Simulation summary

| Compound | Symmetry | System | Theory | Result |
|---|---|---|---|---|
| orthorhombic Ag2CdS2Se2Sn | Fmm2 | - | r2SCANh | theoretical VBM–CBM gap 0.92 eV |
| orthorhombic B4HfY | Pmmm | - | MVS | D(E) averaged from about 0.2 eV below to about 0.2 eV above E_F 0.181 states/eV per atom |
| trigonal CHf2N2Zr | P3m1 | uniaxial strain ∥ [11-20]: +3% | rev-vdW-DF2 | D(E) averaged from about 0.2 eV below to about 0.2 eV above E_F 0.258 states/eV per atom; energy difference ΔE with respect to the unstrained lattice 13.29 meV per atom; uniaxial stress (+ tensile, − compressive) 11.64 GPa |
| cubic AlMgPd2 | Fm-3m | - | PET-OMAD-S (machine-learned potential) | longitudinal sound speed in the polycrystalline material 4.851 km s⁻¹; transverse elastic wave velocity in the polycrystal 2.215 km s⁻¹; Θ_D (elastic) 303.7 K |
| monoclinic CoRhRu2 | P2/m | - | DFT (LDA) | theoretical VBM–CBM gap 0.00 eV |
| orthorhombic CdCuLa2 | Amm2 | - | DFT-PBEsol | density ρ 7.186 g/cm^3; ⟨d_NN⟩ 2.980 Å; cell parameter a 4.629 Å; unit-cell edge length b 3.750 Å; lattice parameter c 12.08 Å; average Cd-site bond length (9 nearest neighbors) 3.132 Å |
| orthorhombic Cu2Ir2MoW3 | C222 | - | MACE-MPA-0 (machine-learned potential) | transverse elastic wave velocity in the polycrystal 2.506 km s⁻¹; Θ_D (elastic) 343.8 K |
| tetragonal Fe2IrZn | P4/mmm | - | DFT-PBEsol | bulk modulus B_0 207 GPa |